With rev-vdW-DF2, we obtain for SnGe₃Se₂Te₂ (space group No. 6) (remark: doubtful: the gap is so narrow that the bands may be inverted) a conduction-band effective mass of 0.25 m_0.
Calculations on VMgAsO₆ (space group No. 8) (at 3 GPa) with optB88-vdW yield a conduction-band effective mass of 1.25 m_0.
With DFT (LDA), we obtain for AlGa₃As₃Sb (space group No. 8) (remark: doubtful: the gap is so narrow that the bands may be inverted) a conduction-band effective mass of 0.03 m_0.
Calculations on Cd2SSe (space group Cm) (+1.5% shear strain between [100] and [010]) with DFT (r2SCAN) yield a conduction-band effective mass of 0.12 m_0.
With DFT (PBEsol), we obtain for InGaAlP3 (space group Cm) (-1.6% biaxial strain in the (100) plane) a conduction-band effective mass of 0.34 m_0.
Calculations on SnSi3O8 (space group Cmmm) (+2.25% shear strain between [010] and [001]) with DFT (PBEsol) yield a conduction-band effective mass of 0.35 m_0.
When unstrained TiO2 (anatase, I41/amd) is measured, the electron mass is 1 m_e (approximate). Calculations on columbite titanium dioxide ((100) in-plane biaxial strain of +1%) with GFN1-xTB (tight binding) (remark: doubtful) yield a conduction-band effective mass of 4.35 m_0.
Calculations on Pb₂BiTaO₆ (lead bismuth tantalum oxide) (space group No. 25) with r2SCAN+rVV10 yield a conduction-band effective mass of 0.55 m_0.